| compound | system | method | remark | energy of the segregated solute minus that of the solute on a substitutional site in bulk CoSi₂ [eV] |
|---|---|---|---|---|
| Cl substituting for Si at the Σ9 (221)[1-10] symmetric tilt grain boundary in fluorite CoSi2 | substituting on the most compressed Si site, one solute atom per 1.27 nm² | r2SCAN meta-GGA | not checked against measurements | -0.15 |